{"formula": "one Ru adatom on O/W(110) (θ_O = 0.5 ML, 2×1 order, O in threefold hollows)", "xc": "RPBE", "remark": "the same calculation in r2SCAN+rVV10 missed its lab check on barriers; the search for paths was incomplete; the adatom is metastable, as it's lower once it enters or rearranges the surface", "E_d (hopping, easiest direction) [eV]": 1.015, "adatom migration barrier for hopping in the second most favorable direction [eV]": 1.159}
{"formula": "Rh_1 on Mo(100)", "xc": "GGA-PBEsol", "remark": "the same calculation in r2SCAN+rVV10 missed its lab check on barriers; a lower route may have been missed", "E_d (hopping, easiest direction) [eV]": 1.074, "adatom migration barrier for hopping in the second most favorable direction [eV]": 1.120}
{"formula": "single Cu adatom on Ni_1ML/Cu(100) (pseudomorphic)", "xc": "r²SCAN+rVV10", "remark": "not checked against measurements; the added element's arrangement is assumed", "E_d (hopping, easiest direction) [eV]": 0.674, "exchange diffusion barrier with a surface atom [eV]": 0.762}
{"formula": "single Ir adatom on Rh_1ML/Ir(111) (pseudomorphic)", "xc": "r²SCAN+rVV10", "remark": "not checked against measurements; the program warned about an electronic state; the added element's arrangement is assumed", "E_d (hopping, easiest direction) [eV]": 0.253}
{"formula": "isolated Ir adatom on Co(0001) under 3% biaxial compressive strain", "xc": "r²SCAN+rVV10", "remark": "not checked against measurements", "E_d (hopping, easiest direction) [eV]": 0.008}
{"formula": "homoepitaxial Ru adatom on Ru(0001) under 3% biaxial tensile strain", "xc": "GGA-PBEsol", "remark": "not checked against measurements", "E_d (hopping, easiest direction) [eV]": 0.640}
{"formula": "a single W adatom on Ta(110) with Sn in a quarter of its top layer", "xc": "GGA-PBEsol", "remark": "not checked against measurements; the added element's arrangement is assumed", "E_d (hopping, easiest direction) [eV]": 1.893, "exchange diffusion barrier with a surface atom [eV]": 0.925}